Simulation summary

When SnSe grown at 300 °C (anion share 1) with Ag at a doping level of 10^16.3 cm⁻³ is calculated with VASP (PBEsol with hybrid band edges) (remark: in holes, at the solubility limit), the common logarithm of the doping limit per cubic centimetre is 18.20.
When 20 µm of 2H-C, doped to 4e15 cm⁻³ is calculated with DFT (PBEsol), the energy of formation from the binary constituents is 22.8 meV per atom.
We ran r2SCAN+rVV10 on Au₂CuCsS₂ (space group P3̄1m, trigonal) and found that its mass per unit volume is 6.65 g/cc, its signed distance to the hull of all other phases (positive above) is 12 meV per atom and its cohesive energy (E_coh) is 3.67 eV per atom.
When Cu₄RhMg(131) (space group Cmmm, orthorhombic) is calculated with RPBE, the RPBE adsorption energy of O is 0.43 eV.
We ran r2SCAN meta-GGA on Sn₆NiEr₂ (space group Cmmm, orthorhombic) and found that its E_form is -0.37 eV per atom.
We ran r2SCAN meta-GGA on Hg₂Pd (space group P3̄m1, trigonal) and found that its magnetization M is 0.00 μ_B/atom.
We ran r2SCAN+rVV10 on ThTe (space group Fm3̄m, cubic) and found that its E_form is -1.18 eV per atom.
We ran r2SCAN meta-GGA on Mg₂La₃Sb₃O₁₄ (space group R3̄m, rhombohedral) and found that its magnetization M is 0.00 μ_B/atom.
We ran HSE06 hybrid DFT on UO2(O2) (space group I4/mmm) and found that its calculated min. direct gap is 1.90 eV.
When Sn₂CsBr₅ (space group I4/mcm, tetragonal) (ion: Br, by: vacancy, directions: 1) is calculated with r2SCAN+rVV10 (on a learned potential's structures, which DFT didn't relax again where its forces were small, with any size correction from that potential's own relaxations), the Br vacancy migration barrier is 0.39 eV.
We ran band alignment in G0W0 (on r2SCAN's bands) on Be₂PoTe(010) (space group Pmc2₁, orthorhombic) and found that its ionization energy (G0W0) is 5.85 eV and its E_vac − E_CBM (G0W0, most stable face) is 3.02 eV.
We ran r2SCAN meta-GGA on Ni3Pd2Sb6 (space group P3m1) and found that its mass per unit volume is 8.56 g/cc, its cohesive energy (E_coh) is 3.67 eV per atom and its density of states at the Fermi level is 0.402 per eV per atom.
We ran our DFT code (PBEsol) on HfO2: monoclinic HfO2 with 1 Ag, 2 N and 1 H added, and 3 O removed, structure 8f030b and found that its E − E_initial is -0.32 eV.
When Mo₂BaP₂ (space group I4/mmm, tetragonal) is calculated with DFT (PBE), the magnetization M is 0.00 μ_B/atom.
When InYF₆ (space group Amm2, orthorhombic) is calculated with r2SCAN+rVV10, the hole effective mass in the heaviest direction is 11.51 mₑ, the splitting between the top two valence bands at the VBM is 0.51 eV, the minimum energy separation to the next conduction band for states near the CBM is 4.04 eV, the minimum splitting between the top two valence bands near the VBM is 0.05 eV, the energy separation between the CBM and the opposite-spin conduction band edge is 0.00 eV and the energy separation between the VBM and the opposite-spin valence band edge is 0.00 eV.
When Nb₂CuKO₆ (space group C2/m, monoclinic) is calculated with r2SCAN meta-GGA, the magnetization M is 0.00 μ_B/atom.